| Formula | System | Theory | Remark | V 2p3/2 core-level binding energy (CLBE, from the surface's pre-adsorption vacuum level, aligned to one measured peak) [eV] |
|---|---|---|---|---|
| hydroxylated (-111) face of monoclinic-phase HfO2 bearing 2.3 terminal and 2.3 bridging OH groups per square nanometer | V atom (in C6H14O3V; bonded to 3 O, and to 2 O of the surface) of the adsorbed product of the step O-H* + VO(OiPr)3 → O-VO(OiPr)2* + iPrOH, θ = 0.76 nm⁻² | HSE06 ΔSCF on r2SCAN+rVV10 geometries | its lab check passed, but had no case like this; its calibration, in a metal, may not carry over; the product may have lower forms; less sure, as electrons probably drifted into a level that the hole pulls down; less sure for a transition metal in a compound | 522.25 |